{"compound": "orthorhombic SrBi2Ta2O9", "space_group": "No. 36", "system": "Cr-for-Bi substitution", "method": "r2SCAN", "chromium Bader net charge at a total defect charge of +3 [e]": 2.18, "chromium Bader net charge at a total defect charge of 0 [e]": 1.86, "chromium Bader net charge at a total defect charge of -1 [e]": 1.44}
{"compound": "alpha-BeO", "system": "Cr at an interstitial site", "method": "r2SCAN", "remark": "may be far off, from a poor partition", "chromium Bader net charge at a total defect charge of +4 [e]": 2.01, "chromium Bader net charge at a total defect charge of +3 [e]": 1.77, "chromium Bader net charge at a total defect charge of +2 [e]": 1.25, "chromium Bader net charge at a total defect charge of +1 [e]": 0.64, "chromium Bader net charge at a total defect charge of -2 [e]": -1.35, "chromium Bader net charge at a total defect charge of -3 [e]": -0.34}